With LDA, we obtain for the (110) surface of K2Li2SnTe4 [Fmm2] (17.3 Å film) an ionization potential of 5.5 eV.
With PET-OMat-S (machine-learned potential), we obtain for gold substituting for silver (Au(Ag)) (next to 8 Ag and 4 Sn) in Ag5 Sn2 [P1̄] (1-in-20 replacement) a substitution energy of -0.2 eV.
Calculations on Ba1 In3 Mg1 [I4̄m2] with mTASK yield a calculated band gap of 0.0 eV.
Calculations on a (10-11) film of Na2Li2PbSb2 (about 8 Å thick (on the ordered crystal's own axes), with Ag for the outermost Li) with PBEsol yield an electron affinity of 3.6 eV.
Calculations on a neutral In vacancy in Ag9ZnIn2 [P4/mmm] (24-atom cell) with r2SCAN+D3(BJ)+SOC yield a density of states within about 0.4 eV of the Fermi level of 0.278 states/eV per atom.
With r2SCAN+SOC, we obtain for Ti substituting for Zr in ZrPdAs [P31m] (1 in 9) (remark: doubtful: it includes the strain energy of another functional's geometry) a substitution energy of 0.7 eV.
With PBEsol, we obtain for Ba4 O3 S1 [Cmce] a volume of 23 Å³/atom.
With PBEsol, we obtain for As1 Rh1 Ti1 [P6̄2m] a bulk modulus of 198 GPa.